HSE03+SOC gives the (110) tetragonal La₃ZnIn₂ surface (space group P4/mmm, #123) (8.0 Å thick film) a calculated band gap of 0.00 eV.

PBEsol predicts that tetragonal ordered Ta₂W₀.₅Mo₀.₅ (space group P4/mmm, #123) has a calculated band gap of 0.00 eV.

HISS gives the (110) tetragonal ordered Mg₀.₅Hg₀.₅Te surface (space group I4̄2d, #122) (11.4 Å thick film) a calculated band gap of 2.39 eV.

HISS gives tetragonal Mn₃Fe₃Ni₄ (space group P4/mmm, #123) a calculated band gap of 0.00 eV.

HSE06 gives monoclinic Mg₂Zn₄Se₂S₃Te (space group Cm, #8) a calculated band gap of 2.09 eV.

HSEsol gives the (100) tetragonal Sn₃Ge₂Si surface (space group I4̄m2, #119) (H-passivated thin film, t = 8.6 Å) a calculated band gap of 1.45 eV.

r²SCAN gives the (100) tetragonal TiFe₂Al₅ surface (space group I4/mmm, #139) (5.9 Å thick film) a calculated band gap of 0.00 eV.

PBEsol gives the (110) surface of Sc5PdGa4 (space group P4/mmm) (9.4 Å film) a calculated band gap of 0.00 eV.

r²SCAN+D3(BJ) gives the (112̄0) rhombohedral Ti₂PdN surface (space group R3̄m, #166) (4.4 Å thick film) a calculated band gap of 0.00 eV.

r²SCAN gives the (110) surface of SrCaAuN (space group Cmcm) (10.8 Å film) a calculated band gap of 0.31 eV.

PBEsol predicts that rhombohedral CaSb (space group R3m, #160) has a calculated band gap of 0.00 eV.

HLE17 predicts that a (001)-oriented slab of RbNaCdO₂ (slab thickness of about 7 Å, surface indexed in the ordered cell) has a calculated band gap of 2.18 eV.

TASK gives tetragonal Nb₂Si (space group I4/mcm, #140) a calculated band gap of 0.00 eV.

DD-r²SCANH predicts that cubic ordered Cs₀.₅Rb₀.₅VN₂ (space group F4̄3m, #216) has a calculated band gap of 1.04 eV.

PBEsol predicts that the (110) tetragonal V₄CrMn surface (space group P4/mmm, #123) (6.1 Å thick film) has a calculated band gap of 0.00 eV.

RS-DDH predicts that orthorhombic AtBr₂Cl (space group Cmc2₁, #36) has a calculated band gap of 1.90 eV.